First-principles data

Formula  Space group  Method  Result
NaNdTiO4  P4/nmm  r²SCAN shifted to the HSE06 gap  refractive index at 589 nm (E ⊥ c) 2.02; refractive index for 589 nm light polarised parallel to the c-axis 2.08
NpRhAlO6  P42nm, tetragonal  r²SCAN+U  aluminum electric field gradient (Vzz) -0.68 ×10²¹ V/m²; Al-site field-gradient asymmetry parameter 0.32; abs(CQ) for Al 2.43 MHz; highest NQR transition frequency for Al 0.713 MHz; rhodium electric field gradient (Vzz) 3.63 ×10²¹ V/m²; Rh-site field-gradient asymmetry parameter 0.41
AlLa2P3  C2/c, monoclinic  r²SCAN shifted to the HSE06 gap  calculated absorption onset relative to the band gap 0.39 eV; optical absorption edge at 10 μm⁻¹ (direct transitions only) 1.79 eV; α at 589 nm (direct transitions only) 21 per μm; η_max of an ideal 0.5 μm thick solar cell (direct transitions only) 22.4 %
YBa5S6  C2/m, monoclinic  r²SCAN+rVV10  single-crystal elastic constant C11 91.5 GPa; single-crystal elastic constant C12 28.9 GPa; single-crystal elastic constant C13 38.5 GPa; single-crystal elastic constant C22 91.0 GPa; single-crystal elastic constant C23 37.8 GPa; single-crystal elastic constant C33 80.9 GPa
Rh3SrP3  C2/m, monoclinic  r2SCAN  enthalpy of formation -0.94 eV/atom
Co3Ge  Cmcm  r2SCAN  single-crystal elastic constant C11 262 GPa; single-crystal elastic constant C12 188 GPa; single-crystal elastic constant C13 195 GPa; single-crystal elastic constant C22 274 GPa; single-crystal elastic constant C23 83.4 GPa; single-crystal elastic constant C33 314 GPa
Cu7Pd3  C2/m, monoclinic  r2SCAN  optical dielectric constant (real part, 633 nm) -10; ε″(633 nm) 16
FeMgAgLaO6  Pc, monoclinic  r²SCAN+U  effective hole mass along a direction tilted 23° from the normal to the b–c plane 3.9 m₀; hole eff. mass (3° from [10−1]) 7.8 m₀; hole effective mass along [010] 12 m₀
Cs3SbBr2F6  C2/m, monoclinic  HSE06  calculated bandgap 3.84 eV
sodium iron double molybdate  C2/c, monoclinic  r²SCAN+U  K0 39 GPa
MnNa2O2  C2/c, monoclinic  HSE06  max. abs. magnetic moment per Mn atom (within atomic spheres) 3.97 μB
In2ZnSe2S2  C2, monoclinic  r²SCAN+rVV10  sulfur electric field gradient (Vzz) -8.92 ×10²¹ V/m²; S-site field-gradient asymmetry parameter 0.32; abs(CQ) for S 15.0 MHz; highest NQR transition frequency for S 7.61 MHz
CuSrBa2  Cmcm, orthorhombic  r²SCAN+rVV10  magnetization M 0.07 μB/atom
Li2YSbS4  Imma  r2SCAN  DOS effective mass md* of the conduction band 1.3 m₀; CB effective density of states at 300 K 3.7e+19 cm⁻³; energy separation to the next conduction band 0.00 eV; effective mass (holes) 0.47 m₀; valence-band density-of-states effective mass 0.54 m₀; NV (300 K) 1e+19 cm⁻³
Sn2InNa6  R-3m, rhombohedral  r2SCAN  imaginary dielectric function ε2 (interband only) at 3 eV 13; imaginary dielectric function ε2 (interband only) at 5 eV 2.7
UTl2I2Br4  C2/m, monoclinic  r²SCAN+U shifted to the HSE06 gap  RI at 589 nm (along b) 2.06; n (λ = 589 nm, E at 47° to a) 2.06; principal refractive index at 589 nm (axis inclined 14° to c) 2.09